{"formula": "InGaZnO4 (amorphous)", "case": "In atom (bonded to 6 O; to 5 O without the defect; 3.12 Å from the defect) at interstitial H (charge -1; as a hydroxyl; nearest metals Zn at 2.2 Å, Ga at 2.2 Å, Ga at 2.6 Å, Zn at 2.8 Å and In at 3.1 Å)", "xc": "DFT (r2SCAN)", "remark": "such values missed their lab check, which had only other elements; a learned potential made the glass; metals trap two of the electrons, and in HSE06 such forms are almost never as stable as charge +1; includes a lasting rearrangement of the glass", "quadrupole coupling C_Q of ¹¹⁵In [MHz]": -340, "field-gradient asymmetry η": 0.72}
{"formula": "Co(CH3CH(CH3)NC(CH3)NC(CH3)CH3) adsorbed on Co/Si-terminated CoSi(100)", "xc": "r²SCAN+rVV10//rev-vdW-DF2", "remark": "the same calculation in rev-vdW-DF2 missed its lab check; the energy of spin polarization is rev-vdW-DF2's; the slab's lower magnetic state isn't used", "formation energy (against Co(s), CH4(g), NH3(g) and H2(g)) [eV]": 6.77}
{"formula": "Pd + Hf system (two neutral atoms in free space)", "case": "lowest state found, referenced to the free atoms", "xc": "scalar-relativistic r²SCAN", "remark": "not checked against measurements; lacks spin-orbit coupling, which matters here", "interaction energy (1.1 Å apart) [eV]": 135.7, "interaction energy (1.2 Å apart) [eV]": 82.93, "interaction energy (1.3 Å apart) [eV]": 50.35, "interaction energy (1.4 Å apart) [eV]": 29.69, "interaction energy (1.5 Å apart) [eV]": 16.64, "interaction energy (1.6 Å apart) [eV]": 8.463}
{"formula": "gaseous Si(OMe)(OEt)", "case": "name: ethoxo(methoxo)silicon", "xc": "B2GP-PLYP-D3(BJ)//ωB97X-D3(BJ)", "remark": "not checked against measurements", "vertical ionization energy [eV]": 9.02, "adiabatic ionization energy [eV]": 8.31}